GGA-PBE gives trigonal PdCo2 (P-3m1) a N(E) within ~0.2 eV of EF of 0.879 states/eV per atom, a mean carrier speed at the Fermi energy of 3.707 10⁵ m/s, a spin polarization near the Fermi level of -61.58 % and a maximum local spin moment of 1.851 μ_B. GGA-PBE predicts that rhombohedral Hg2BiCl (R3m) has a N(E) within ~0.2 eV of EF of 0.204 states/eV per atom. GGA-PBE predicts that IrNiSi2 (Pmn21) has a N(E) within ~0.2 eV of EF of 0.181 states/eV per atom. GGA-PBEsol predicts that orthorhombic ordered In0.75Ga0.25Se (Cmmm) (+3% axial strain in the [001] direction) has a N(E) within ~0.2 eV of EF of 0.404 states/eV per atom and a uniaxial stress (tension positive) of 1.345 GPa. GGA-PBEsol predicts that a 2D slab of FeBr2 (lattice fixed to that of CuBr2) (remark: doubtful) has a N(E) within ~0.2 eV of EF of 1.379 states/eV per atom. RPBE predicts that hexagonal HfMoN2 (P-6m2) has a N(E) within ~0.2 eV of EF of 0.600 states/eV per atom and a mean carrier speed at the Fermi energy of 2.901 10⁵ m/s. r²SCAN predicts that cubic Fe3GaN (Pm-3m) has a N(E) within ~0.2 eV of EF of 0.566 states/eV per atom, a spin polarization near the Fermi level of -58.26 % and a maximum local spin moment of 2.103 μ_B. optB86b-vdW gives MoGeHf (I4mm) a N(E) within ~0.2 eV of EF of 0.429 states/eV per atom and a mean carrier speed at the Fermi energy of 3.117 10⁵ m/s. LDA gives trigonal VReSTe3 (P3m1) (at p = 4 GPa) a N(E) within ~0.2 eV of EF of 0.851 states/eV per atom. r²SCAN predicts that monoclinic Zr4Al2SbP (Pm) (+1.5% (001) biaxial strain) has a N(E) within ~0.2 eV of EF of 0.292 states/eV per atom. TPSS gives BaAu2 (P6/mmm) (remark: doubtful) a N(E) within ~0.2 eV of EF of 0.288 states/eV per atom and a mean carrier speed at the Fermi energy of 7.348 10⁵ m/s. r²SCAN gives tetragonal Fe2Co3Pt3 (P4mm) a N(E) within ~0.2 eV of EF of 0.576 states/eV per atom, a spin polarization near the Fermi level of -48.92 % and a maximum local spin moment of 3.187 μ_B.